At the r2SCAN level, monoclinic Co2SiGe in Cm, monoclinic shows a shortest Si nearest-neighbour distance of 2.316 Å and a largest Si–ligand distance in the first coordination shell of 2.833 Å.